Computed values

Hf2O6Ti [I4/mmm], pressure: 16 GPa; MACE-MPA-0 (machine-learned potential); volume: 9.8 Å³/atom
Zn3In2 [R-3m]; PET-OMat-S (machine-learned potential); shear modulus (Hill average): 13.03 GPa; Young's modulus (Hill average): 35.32 GPa; elastic constant C11: 78.35 GPa; elastic constant C12: 36.34 GPa; elastic constant C13: 30.56 GPa; elastic constant C33: 40.95 GPa
BBaGaH2O3 [P63/m], constrained to the BaGaBO3F2 lattice; HSE06@PBE; calculated band gap: 4.75 eV
ordered Sn0.5Ge0.5S0.5Se0.5 [Pm], +1% biaxial strain parallel to (001); rev-vdW-DF2; calculated smallest direct gap: 1.008 eV
Na2NiO2 [Immm], uniaxial [100] strain of +1%; r2SCAN (remark: without LO-TO splitting); highest zone-center phonon: 611 cm-1
IMnPZn [Cm], +1.5% biaxial strain parallel to (010); BLYP; density of states within about 0.4 eV of the Fermi level: 0.212 states/eV per atom; largest spin moment on one atom: 4.242 μB
MnP-type iron(III) phosphide [Pnma]; PBE (remark: doubtful); density of states within about 0.2 eV of the Fermi level: 0.210 states/eV per atom
Mo6Cu7 [R-3m]; MACE-MPA-0 (machine-learned potential); shear modulus (Hill average): 78.93 GPa; Young's modulus (Hill average): 214.3 GPa; elastic constant C11: 361.4 GPa; elastic constant C12: 216.0 GPa; elastic constant C13: 178.7 GPa; elastic constant C33: 390.3 GPa
PbTe2Zn [P-6m2], pressure: 0.5 GPa; PET-OMat-S+D3(BJ) (machine-learned potential); volume: 34.8 Å³/atom
B5Fe11Mo6 [C2/m]; PBE; formation energy: -0.15 eV/atom
Ti2SiGe [Pmmm]; LDA; volume: 14.5 Å³/atom
WS3 (tungsten(VI) sulfide) [Pm-3m], +3% biaxial strain parallel to (001); SevenNet-0 (machine-learned potential) (remark: without LO-TO splitting); highest zone-center phonon: 274 cm-1
PdSSe [P21/c], [010]–[100] shear strain: +2.25%; PBEsol; mean distance to the nearest neighbour: 2.277 Å; shortest distance from S to its first shell of neighbours: 2.113 Å
Ta2Nb3As5 [C2/m], at 3 GPa; WC; density of states within about 0.2 eV of the Fermi level: 0.584 states/eV per atom
NiPS3 [C2/m]; PBE (remark: not the ground state); magnetic moment: 0.39 μB/atom
Ga4P2AsSb [I-4], +1.6% biaxial strain in the (110) plane, other dimensions held; GFN1-xTB (tight binding); energy relative to the unstrained cell: 5.573 meV/atom; mean in-plane stress, positive in tension: 2.212 GPa